First-principles data

Crystal, Symmetry, System, Method, Result
Al₇BN₈, #8, "Mn at the Al position, ordered compound, not a random alloy, Wyckoff site 4b, 4 × N at d_avg = 1.90 Å", HSE06 hybrid DFT, "shortest Mn–N bond length, q = +2 1.70 Å; Δr(Mn) from the lattice site, q = +2 0.15 Å; shortest Mn–N bond length, q = +1 1.76 Å; Δr(Mn) from the lattice site, q = +1 0.13 Å; shortest Mn–N bond length, q = 0 1.94 Å; Δr(Mn) from the lattice site, q = 0 0.10 Å"
wurtzite InN, P63mc, interstitial Mn, r2SCAN meta-GGA, "shortest Mn–N bond length, q = +3 1.93 Å; shortest Mn–N bond length, q = +2 2.06 Å"